Simulation summary

r²SCAN+U+rVV10 predicts that Br₅MgMnRb [C2/c] has an electron m* (∥ c) of 0.46 m₀, an effective electron mass along a* of 0.63 m₀ and an electron effective mass me* along the b direction of 0.73 m₀.

r2SCAN meta-GGA predicts that Ca3CrN3 [Cmcm] has an electron effective mass along the a axis of 0.54 m₀, an electron m* (∥ c) of 1.4 m₀ and an electron effective mass me* along the b direction of 1.7 m₀.

r²SCAN+U gives CoMn₂O₄ [P1] a conduction-band effective mass along the [11̄1̄] axis of 4.3 m₀ and an effective electron mass at 17° to the [011̄] direction of 50 m₀.

r2SCAN meta-GGA predicts that B₅H₂LiO₉ [P2₁/c] has an effective electron mass at 2° to the [101̄] direction of 0.69 m₀ and an effective electron mass m*e (⊥ to that direction) of 0.60 m₀.

r2SCAN meta-GGA predicts that LiS₂Sb [R3̄] has an in-plane (ab) electron effective mass of 0.79 m₀ and an electron m* (∥ c) of 1.4 m₀.

r2SCAN meta-GGA gives MgNaO₇P₂Rb [Pna2₁] an electron m* (∥ c) of 0.52 m₀, an electron effective mass me* along the b direction of 0.55 m₀ and an electron effective mass along the a axis of 0.56 m₀.

r2SCAN meta-GGA predicts that O₆PuTa [C2/m] has an electron effective mass me* along the b direction of 1.2 m₀, an effective electron mass at 26° to the ab-plane normal of 1.6 m₀ and an effective electron mass at 7° to the [101̄] direction of 1.7 m₀.

r²SCAN+rVV10 predicts that C9H5Cl2NO [P2/c] has an electron effective mass me* along the b direction of 4.0 m₀, a me* (18° from [001]) of 7.4 m₀ and an effective electron mass at 18° to the a* axis of 16 m₀.

r2SCAN meta-GGA predicts that K2TiF8 [C2/m] has an effective electron mass at 8° to the a* axis of 5.0 m₀.

r2SCAN meta-GGA gives NaGaWO5 [C2/c] a me* (2° from [001]) of 0.63 m₀, an electron effective mass me* along the b direction of 1.6 m₀ and an effective electron mass at 2° to the a* axis of 1.8 m₀.

r²SCAN+U+rVV10 predicts that Cl₈Co₂NaTl [P1̄] has an effective electron mass at 20° to the [101] direction of 22 m₀ and an effective electron mass at 4° to the [101̄] direction of 32 m₀.

r²SCAN+rVV10 gives CdS₃Sn₂ [Imm2] an electron effective mass me* along the b direction of 0.15 m₀, an electron m* (∥ c) of 0.47 m₀ and an electron effective mass along the a axis of 0.57 m₀.

r²SCAN+rVV10 gives Ge₂S₆Sn [C2/c] an effective electron mass at 7° to the a* axis of 0.39 m₀, an electron effective mass me* along the b direction of 0.69 m₀ and a me* (7° from [001]) of 0.92 m₀.

r²SCAN+rVV10 gives ordered In₀.₅Ga₀.₅Br [P2₁/m] an electron effective mass me* along the b direction of 0.17 m₀, an electron m* (∥ c) of 0.29 m₀ and an effective electron mass along a* of 0.43 m₀.

r2SCAN meta-GGA gives EuF₄Mg [Cmcm] an electron effective mass me* along the b direction of 0.51 m₀, an electron m* (∥ c) of 0.60 m₀ and an electron effective mass along the a axis of 0.63 m₀.

r²SCAN+U predicts that CrMn₂O₄ [P1̄] has an effective mass of electrons at an angle of 10° to the crystallographic b axis of 1.4 m₀, an effective electron mass at 15° to the [101̄] direction of 2.8 m₀ and an effective electron mass at 22° to the [11̄1] direction of 4.8 m₀.